{"compound": "a-InGaZnO4 cooled at a rate of 3 × 10¹² K/s", "system": "H atom (of a hydroxyl; nearest O at 0.990 and 1.76 Å; its O has In at 2.17 Å (which has 6 O), In at 2.18 Å (6 O), In at 2.37 Å (4 O)) at interstitial H (charge -1; as a hydroxyl; nearest metals Zn at 2.2 Å, In at 2.6 Å, Ga at 2.6 Å, In at 2.7 Å and In at 2.8 Å)", "method": "DFT (r2SCAN)", "remark": "such values missed their lab check, which had only other elements; a learned potential made the glass; metals trap two of the electrons, and in HSE06 such forms are almost never as stable as charge +1; includes a lasting rearrangement of the glass", "C_Q(²H) [MHz]": 0.216, "ηQ": 0.10}